Q: What does r2SCAN+rVV10 give for HfGeTe4 (010)/CdTe (110)?
A: The work per unit area to separate the interface into two free surfaces is 0.156 J m-2, the shortest interatomic distance across the interface is 3.46 Å and the interfacial dipole is 0.101 eV.

Q: What does r2SCAN+rVV10 give for CaO (100)/Bi2TeO6 (010)?
A: The work per unit area to separate the interface into two free surfaces is 1.23 J m-2, the shortest interatomic distance across the interface is 2.24 Å and the interfacial dipole is -3.01 eV.

Q: What does r2SCAN+rVV10 give for Ni3Se2 (10-11)/Cu3Al (021)?
A: The work per unit area to separate the interface into two free surfaces is 1.61 J m-2, the shortest interatomic distance across the interface is 2.34 Å and the contact potential V_c is -0.111 eV.

Q: What does r2SCAN+rVV10 give for Co2FeGa (111)/Cu (111), lattice match 2?
A: The work per unit area to separate the interface into two free surfaces is 3.46 J m-2, the shortest interatomic distance across the interface is 2.28 Å and the contact potential V_c is -0.890 eV.

Q: What does r2SCAN+rVV10 give for CuPd (110) on zircon-structured HfSiO4 (100) (remark: this method failed a lab check: a work of adhesion's change between two substrates)?
A: The reversible work per unit area to separate the interface into two free surfaces is 1.00 J m-2, the W_ad (capped at 2γ_metal) is 1.00 J m-2 and the contact angle is 119 °.

Task: estimate the r2SCAN+rVV10 result for Al (100)/ScGe2 (010).
Answer: work per unit area to separate the interface into two free surfaces 2.38 J m-2, shortest interatomic distance across the interface 2.46 Å and contact potential V_c -0.716 eV

Task: estimate the r2SCAN+rVV10 result for Rh (111) on rock salt-structured ZrN (001).
Answer: reversible work per unit area to separate the interface into two free surfaces 3.78 J m-2, W_ad (capped at 2γ_metal) 3.78 J m-2, contact angle 65.4 ° and separation between the metal and substrate slabs 2.37 Å

Task: estimate the r2SCAN+rVV10 result for MgS (100)/CaTiO3 (001).
Answer: work per unit area to separate the interface into two free surfaces 0.885 J m-2, shortest interatomic distance across the interface 2.04 Å and interfacial dipole 0.775 eV

Q: What does r2SCAN+rVV10 give for LaRh2 (110)/AlGaN2 (100) [wurtzite (11-20)] (remark: this method failed a lab check: work of separation)?
A: The work per unit area to separate the interface into two free surfaces is 2.35 J m-2.

Task: estimate the r2SCAN+rVV10 result for ScPdSb (110)/Xe (100), lattice match 2.
Answer: work per unit area to separate the interface into two free surfaces 0.210 J m-2, shortest interatomic distance across the interface 3.25 Å and interfacial dipole 1.07 eV

Task: estimate the r2SCAN+rVV10 result for Er (0001)/cubic TaN (100).
Answer: work per unit area to separate the interface into two free surfaces 3.13 J m-2, shortest interatomic distance across the interface 2.25 Å and contact potential V_c 0.405 eV

Task: estimate the r2SCAN+rVV10 result for SnSb2Te4 (0001)/MoSe2 (0001).
Answer: work per unit area to separate the interface into two free surfaces 0.270 J m-2, shortest interatomic distance across the interface 3.65 Å and interfacial dipole -0.0523 eV

Q: What does r2SCAN+rVV10 give for MgIn2S4 (100)/LaCuOS (001)?
A: The work per unit area to separate the interface into two free surfaces is 0.897 J m-2 and the shortest interatomic distance across the interface is 2.14 Å.

Q: What does r2SCAN+rVV10 give for Os (0001) on δ-MoN-structured MoN (0001)?
A: The reversible work per unit area to separate the interface into two free surfaces is 3.71 J m-2, the W_ad (capped at 2γ_metal) is 3.71 J m-2, the contact angle is 89.0 ° and the separation between the metal and substrate slabs is 1.30 Å.

Task: estimate the r2SCAN+rVV10 result for Ag (100)/BaMoO3 (100).
Answer: work per unit area to separate the interface into two free surfaces 1.39 J m-2, shortest interatomic distance across the interface 2.45 Å and contact potential V_c 1.06 eV

Q: What does r2SCAN+rVV10 give for Fd-3m ZnAl2O4(100) on Fm-3m MgO(100)?
A: The work per unit area to separate the interface into two free surfaces is 1.54 J m-2, the shortest interatomic distance across the interface is 1.81 Å and the interfacial dipole is 2.10 eV.